Computed values

PET-OMAD-S (machine-learned potential) run on ordered In0.5Al0.5P0.5Sb0.5(11-20) surface (space group R3m), 4.2 Å thick film finished: specific surface energy = 0.43 J m-2
WC run on TiNbO4 (space group Cmmm), (100) surface, 10.0 Å film (remark: doubtful: it includes the strain energy of another functional's geometry) finished: specific surface energy = 1.04 J m-2
DFT-PBE run on ordered Mg2AsBr0.25Cl0.75 (space group R-3m) finished: ΔE_f = -0.93 eV atom⁻¹
hybrid DFT (HSE06) run on Sr2Ba2IrRhO8 (space group Amm2) finished: maximum site-projected spin moment = 1.042 μ_B
DFT (r2SCAN) run on ordered MgZr0.5Ti0.5S3 (space group R3), neutral Mg-on-Zr antisite, cell size N_atoms = 40 finished: calculated maximum bandgap in the neighbourhood of the Fermi energy = 1.328 eV, calculated energy of the lowest unoccupied state relative to the highest occupied state = 0.000 eV
DFT-PBE run on ordered Ge1.5Si1.5N4 (space group R-3m), S substituting for N (next to 3 Ge and 1 Si), 1/16 substitution finished: energy of substitution = 3.74 eV
DFT-PBEsol run on Co-Fe compound CoFe (space group R-3m), (11-20) slab, 6.2 Å thick film finished: specific surface energy = 2.75 J m-2
DFT-PBE run on indium arsenide (InAs), (110) surface slab, thickness: approx. 13 Å finished: ionization potential = 4.85 eV